Task: estimate the GGA-PBEsol result for ScAu5 (F-43m) (on the lattice of YAu5).
Answer: density of states within about 0.2 eV of the Fermi level 0.588 states/eV per atom

Q: What does AM05 give for Zr2AuAg (Pmmm) (on the lattice of Zr2AuZn)?
A: The density of states within about 0.2 eV of the Fermi level is 0.982 states/eV per atom and the mean Fermi velocity is 4.548 10⁵ m/s.

Q: What does r²SCAN give for ordered Hf$_{0.5}$Zr$_{0.5}$NbSi (I4mm)?
A: The density of states within about 0.2 eV of the Fermi level is 0.465 states/eV per atom.

Q: What does r²SCAN give for the Ta-W-Mo compound TaWMo$_{4}$ (P$\bar{3}$m1)?
A: The density of states within about 0.2 eV of the Fermi level is 0.433 states/eV per atom, the Drude plasma energy (mean over directions) is 7.377 eV, the Drude plasma energy (in the basal plane) is 7.266 eV, the Drude plasma energy (along c) is 7.592 eV, the resistivity times mean free path, ρλ (mean over directions) is 8.216 10⁻¹⁶ Ω m² and the resistivity times mean free path, ρλ (in the basal plane) is 8.449 10⁻¹⁶ Ω m².

Q: What does HISS give for Ag2Al (C2/c)?
A: The density of states within about 0.2 eV of the Fermi level is 0.253 states/eV per atom.

Task: estimate the LDA result for the indium telluride In$_{3}$Te$_{4}$ (R$\bar{3}$m) (ε$_{biax}$ = +1% in the (0001) plane).
Answer: density of states within about 0.2 eV of the Fermi level 0.258 states/eV per atom, energy relative to the unstrained cell 1.441 meV/atom and mean in-plane stress, positive in tension 0.714 GPa

Q: What does SOGGA give for ordered Pd$_{2}$In$_{0.5}$Ga$_{0.5}$Al$_{2}$ (C2/m) (-3% axial strain along [001] at fixed cross-section)?
A: The density of states within about 0.2 eV of the Fermi level is 0.246 states/eV per atom, the energy relative to the unstrained cell is 10.72 meV/atom and the uniaxial stress, positive in tension is -7.173 GPa.

Q: What does r2SCAN+rVV10 give for W4MoC4 (I4/m)?
A: The density of states within about 0.2 eV of the Fermi level is 0.543 states/eV per atom.

Task: estimate the MS1 result for the Ti-Mo compound TiMo$_{3}$ (Cmcm).
Answer: density of states within about 0.2 eV of the Fermi level 0.720 states/eV per atom

Q: What does LDA give for the titanium aluminum silicide Ti$_{2}$AlSi (P4/mmm)?
A: The density of states within about 0.2 eV of the Fermi level is 0.646 states/eV per atom and the mean Fermi velocity is 4.819 10⁵ m/s.

Task: estimate the HISS result for NiAs-type SnCu (ε$_{biax}$ = +1% in the (0001) plane).
Answer: density of states within about 0.2 eV of the Fermi level 0.250 states/eV per atom and mean Fermi velocity 14.12 10⁵ m/s

Task: estimate the r²SCAN result for the Ta-Ir-Au-Ni compound TaIrAuNi (I$\bar{4}$m2).
Answer: density of states within about 0.2 eV of the Fermi level 0.423 states/eV per atom and mean Fermi velocity 4.754 10⁵ m/s

Q: What does HSE give for As2 Ge1 Pb1 (I$\bar{4}$2d) (fixed CdGeAs$_{2}$ cell)?
A: The density of states within about 0.2 eV of the Fermi level is 0.228 states/eV per atom.

Task: estimate the LDA result for the Sr-Mg-Zn-Ga compound SrMg$_{2}$ZnGa (I4mm).
Answer: density of states within about 0.2 eV of the Fermi level 0.663 states/eV per atom

Task: estimate the HISS+SOC result for the Ti-Ir compound TiIr$_{7}$ (Fm$\bar{3}$m) (+2% (001) biaxial strain, out-of-plane dimension fixed).
Answer: density of states within about 0.2 eV of the Fermi level 0.631 states/eV per atom, energy relative to the unstrained cell 28.70 meV/atom and mean in-plane stress, positive in tension 15.71 GPa

Q: What does HSE give for PtAg2Cu (Cmmm) (on the lattice of PtPd2Cu)?
A: The density of states within about 0.2 eV of the Fermi level is 0.259 states/eV per atom and the mean Fermi velocity is 9.753 10⁵ m/s.

Q: What does HSE give for the Mg-Sc-Ru compound MgSc$_{3}$Ru$_{2}$ (P4/mmm)?
A: The density of states within about 0.2 eV of the Fermi level is 0.584 states/eV per atom.

Q: What does BEEF-vdW give for the V-Ni-In compound VNi$_{6}$In (P4/mmm)?
A: The density of states within about 0.2 eV of the Fermi level is 0.374 states/eV per atom.

Task: estimate the r2SCAN+rVV10 result for the Mg-Ir-Ga compound MgIr$_{2}$Ga (P4/mmm) (ε$_{biax}$ = -0.75% in the (100) plane).
Answer: density of states within about 0.2 eV of the Fermi level 0.244 states/eV per atom, mean Fermi velocity 9.730 10⁵ m/s, energy relative to the unstrained cell 2.076 meV/atom and mean in-plane stress, positive in tension -3.183 GPa

Q: What does AM05 give for Sc2ZnAl (P4/mmm) (+1% biaxial strain in the (110) plane)?
A: The density of states within about 0.2 eV of the Fermi level is 0.652 states/eV per atom and the mean Fermi velocity is 3.451 10⁵ m/s.

Q: What does BLYP give for Ru2IrSi3 (P4/mmm)?
A: The density of states within about 0.2 eV of the Fermi level is 0.516 states/eV per atom.

Q: What does LDA give for Ag2 Cd1 Pb1 S2 Se2 (Fmm2) (+3.6% shear, axes [100] and [010])?
A: The density of states within about 0.2 eV of the Fermi level is 0.283 states/eV per atom, the energy relative to the unstrained cell is 0.548 meV/atom and the shear stress is 0.196 GPa.

Task: estimate the HSE result for Z-phase TaCrN (+1.5% (001) biaxial strain, out-of-plane dimension fixed).
Answer: density of states within about 0.2 eV of the Fermi level 0.285 states/eV per atom, energy relative to the unstrained cell 13.91 meV/atom and mean in-plane stress, positive in tension 13.05 GPa

Q: What does HLE17 give for Nb1 S2 Te2 W1 (P$\bar{6}$m2) (fixed TiWS$_{2}$Te$_{2}$ cell)?
A: The density of states within about 0.2 eV of the Fermi level is 0.897 states/eV per atom.